Simulation summary

1T'-TaTe2 in C2/m, #12 | vdW-DF3-opt2 | E_form: -0.35 eV/atom
orthorhombic Rb2InGe4As7 in Amm2, #38 | DFT (r2SCAN) | E_form: -0.10 eV/atom
tetragonal LaAgOSe in P4/nmm, #129 | r²SCAN+rVV10 | E_form: -2.25 eV/atom
trigonal MnFeGe in P3m1, #156 | DFT (r2SCAN) | E_form: -0.04 eV/atom
hexagonal CaRh2Si in P6_3/mmc, #194 | DFT (r2SCAN) | E_form: -0.86 eV/atom
NaSmGeO4 in Pnma | DFT (r2SCAN) | E_form: -2.64 eV/atom
hexagonal Nb3MoSe8 in P6_3/mmc, #194 | r²SCAN+rVV10 | E_form: -0.93 eV/atom
tetragonal Pd5ZnSe in P4/mmm, #123 | DFT (r2SCAN) | E_form: -0.34 eV/atom
orthorhombic La2Zn5Al in Cmcm, #63 | DFT (r2SCAN) | E_form: -0.40 eV/atom
monoclinic MnAl2Si in P2_1/c, #14 | r²SCAN+rVV10 | E_form: -0.16 eV/atom
monoclinic Li2(BF4)F in C2/c, #15 | DFT (r2SCAN) | E_form: -3.15 eV/atom
hexagonal Hf5Ge3O in P6_3/mcm, #193, spin polarization neglected | DFT (r2SCAN) | E_form: -1.24 eV/atom